First-principles data

r2SCAN on r2SCAN+rVV10 geometries predicts that a surface Ru atom (bonded to 6 Al and 4 Ru, and to Zr of the adsorbate; 0.2 Å below the adsorbate-free surface's top heavy atom) beside intact adsorbed ZrCl4 on clean (110)-oriented RuAl surface (coverage = 1.00/nm2) has a Q$_{Bader}$ of Ru (ground state) of -2.06 e and a q$_{Bader}$(Ru) with the core hole (hole charge included) of -1.97 e.
r2SCAN on r2SCAN+rVV10 geometries gives a surface Ru atom (bonded to H and 9 Ru, and to C of the adsorbate; 1.2 Å below the adsorbate-free surface's top heavy atom) beside reacted AlMe3 (split into C2H6Al (on O and Ru) and CH3 (on Ru)) on Ru(0001), with a quarter layer of O in hcp hollows (2×2) (coverage 0.99 per nm²) (remark: other products may be lower) a Q$_{Bader}$ of Ru (ground state) of 0.08 e and a q$_{Bader}$(Ru) with the core hole (hole charge included) of -0.21 e.
r2SCAN on r2SCAN+rVV10 geometries gives a Ru atom (bonded to 4 O) of intact adsorbed RuO4 on fluorinated monoclinic HfO2(-111), with 18.3 F per nm² (coverage 0.76 per nm²) (remark: the surface is metastable, as it has a lower form; a bond of the surface opens; less sure, as electrons probably drifted into a level that the hole pulls down) a q$_{Bader}$(Ru) with the core hole (hole charge included) of 1.75 e and a gain in QTAIM electron population of the adsorbate due to the core hole (exaggerates the charge transfer) of 0.40.
DFT (r2SCAN) gives Ru diffusion by exchange with a vacancy in hexagonal MoP (P$\bar{6}$m2) (P-site substitutional–vacancy pair, vacancy also on the P site) a net Bader charge of the Ru atom in the transition state of -0.27 e, a μ(Ru) at the transition state of 0.0 μB, a defect relaxation volume in the saddle-point configuration of 2.6 Å^3, a nearest ruthenium-phosphorus distance at the transition state of 2.21 Å and a nearest ruthenium-molybdenum distance at the transition state of 2.42 Å.
DFT (r2SCAN) predicts that (111) cleavage through a layer of substitutional Ru on Cu sites in cubic Cu (Fm$\bar{3}$m) (Ru coverage 4.52 atoms nm⁻² or 1 per 4 primitive 1×1 cells of the plane, no net cell charge, cut through a 2.06 Å interlayer gap, Ru embedded in the bulk before separation) has a net Bader charge of ruthenium of -0.27 e, a nearest Ru–Cu separation of 2.527 Å and an expansion perpendicular to the sheet of 0.07 Å.
DFT (r2SCAN) gives interstitial Ru in amorphous Al$_{3}$O$_{3}$N (charge state +2, averaged over the lowest-energy site in each cell) (remark: a learned potential made the glass) a Q$_{B}$(Ru) of 0.78 e and a net spin moment of 2 μB.
DFT (r2SCAN) gives Ru$_{\mathrm{C}}$ in cubic ZrC (Fm$\bar{3}$m) a net Bader charge of ruthenium of -1.35 e, a μ(Ru) of 0.0 μB, a V$_{rel}$ of 14.5 Å^3, a nearest Ru–Zr separation of 2.37 Å and a nearest Ru–C separation of 2.83 Å.
DFT (r2SCAN) predicts that interstitial Ru in amorphous GeSe$_{2}$ (charge state 0, averaged over the lowest-energy site in each cell) (remark: a learned potential made the glass; the guest binds to a flaw of the glass in some cells) has a Q$_{B}$(Ru) of 0.24 e and a net spin moment of 0 μB.
DFT (r2SCAN) predicts that substitutional ruthenium on an tantalum site in a-Ir$_{45}$Ta$_{55}$ (average over sites) (remark: a learned potential made the glass) has a Q$_{B}$(Ru) of -0.71 e, a Ru Bader volume of 16.4 Å^3, a magnetic moment per Ru atom of 0.0 μB and a d$_{NN}$ of Ru of 2.58 Å.
DFT (r2SCAN) predicts that Ru$_{\mathrm{C}}$ in trigonal Ta$_{2}$C (P$\bar{3}$m1) has a net Bader charge of ruthenium of -1.56 e, a μ(Ru) of 0.0 μB, a V$_{rel}$ of 16.3 Å^3 and a nearest Ru–Ta separation of 2.25 Å.
DFT (r2SCAN) gives interstitial Ru in amorphous Hf$_{2}$Si$_{2}$O$_{5}$N$_{2}$ (charge state +4, averaged over the lowest-energy site in each cell) (remark: a learned potential made the glass) a Q$_{B}$(Ru) of 1.52 e and a net spin moment of 1 μB.
r2SCAN on r2SCAN+rVV10 geometries predicts that a Ru atom (in C14H17Ru; bonded to 6 C, and to 3 Ir of the surface) of reacted Ru(EtCp)2 (split into C14H17Ru (on Ir) and H (on Ir)) on clean Ir(111) surface (coverage = 0.98/nm2) (remark: other products may be lower) has a Q$_{Bader}$ of Ru (ground state) of 0.57 e, a q$_{Bader}$(Ru) with the core hole (hole charge included) of 0.23 e and a gain in QTAIM electron population of the adsorbate due to the core hole (exaggerates the charge transfer) of 1.10.